Simulation summary

At the one-shot HSE06 on r2SCAN+rVV10 orbitals and geometries level, an unsupported 6-cation-layer (001) slab cleaved from ferroelectric o-HfO2 (Pca21) (polar axis c, 1×2 cell, with 2 × (OH⁻ added on the positive face and H⁺ added on the negative face), doped with 2 N for O and 1 O vacancy per 52 Å² cell, dopants in the outermost cation layer at the polarization's negative face) (remark: the same calculation in r2SCAN+rVV10 missed its lab check; the doped film is only metastable with the dopants in the middle; includes a rearrangement of a face with the dopants in the middle) shows an energy of segregation from the center of the slab (negative if exothermic) of -1.014 eV per N.